Calculated properties

With M08-HX, we obtain for CsInSe (space group #129) a calculated electronic band gap of 2.8 eV. Calculations on CrCo2Ge (space group #123) (at 2 GPa) with DFT (PBEsol) yield a unit-cell edge length a of 3.906 Å, a cell length c of 2.957 Å, a ρ of 8.923 g/cm³, a mean nearest-neighbor separation of 2.450 Å, a shortest center-to-vertex distance in the Ge coordination polyhedron of 2.450 Å and a longest Ge–neighbour distance in the first coordination sphere of 2.957 Å. Calculations on Zr2MoSi2 (space group #127) with DFT (PBEsol) yield a volume of 17 Å3/atom. With revTPSS, we obtain for BaCa2CuSi2O8 (space group #164) a heat of formation of -2.6 eV/atom.